Computed values

| Crystal | Symmetry | System | Method | Remark | Result | expt. |
|---|---|---|---|---|---|---|
| ZnCdP8 (zinc cadmium phosphide) | P-1 | at the lattice parameters of ZnCdAs8 | PBEsol | - | average nearest-neighbor distance ⟨dNN⟩ 2.319 Å; d_avg (P site to first-shell neighbours) 2.400 Å | - |
| HgSSeZn | P3m1 | -3% (10-10) biaxial strain | Stillinger-Weber (force field) | - | lowest ω_opt(Γ) (< 0 if imaginary) 67.44 cm^-1 | - |
| SrLa2SnO6 (strontium lanthanum tin oxide) | R3 | R3 chemical order, 62% hetero-pairs | r²SCAN | doubtful: a label or description may not fit the structure that was computed | volume 15.8 Å³/atom | - |
| rhombohedral S | R-3 | - | optPBE-vdW | - | photon energy at which the absorption coefficient reaches 10 μm⁻¹ 2.801 eV; reflectivity R(λ = 589 nm) 23.14 %; real part of the complex refractive index at 589 nm 2.854; k (589 nm) 0.015; real part of the complex refractive index at 193 nm 1.793; k (193 nm) 0.460 | S (orthorhombic, Fddd): refractive index 2.04 (at 589 nm, single value) |
| intermetallic Li3MgPt4Zn4 | Cm | - | PET-OMat-S (machine-learned potential) | - | bulk modulus B0 103 GPa | - |
| MgLa2FeO6 | C2/m | - | PET-OMat-S (machine-learned potential) | without LO-TO splitting | ω_max(Γ) 599 cm^-1 | - |
| As2Be2Ge2PSb | P1 | P1 chemical order, 67% hetero-pairs | MACE-MPA-0 (machine-learned potential) | doubtful: a label or description may not fit the structure that was computed | relative energy vs. C2 ordering 0.000 meV per atom | - |
| Mg4Pd2GaAl | P-6 | - | LDA | doubtful: it includes the strain energy of another functional's geometry | heat of formation -0.51 eV/atom | - |